Computed values

DFT (r2SCAN) gives an O atom (bonded to 2 In and 2 Zn; 3.64 Å from the defect) at interstitial H (charge -1; as a hydroxyl; nearest metals Ga at 2.6 Å, In at 2.7 Å, In at 2.7 Å, In at 2.9 Å and Zn at 3.0 Å) in a-InGaZnO4 (low density, 5.24 g/cc) (remark: not checked against measurements; a learned potential made the glass; metals trap two of the electrons, and in HSE06 such forms are almost never as stable as charge +1; includes a lasting rearrangement of the glass; without the cell's charged background, about 0.2 eV higher per unit of positive charge; with the core hole its sign may differ) a ΔEB(O 1s, initial state) with respect to the pristine-film O average of -0.28 eV and an initial-state ΔBE(O 1s) vs. the same atom without the defect of -0.13 eV.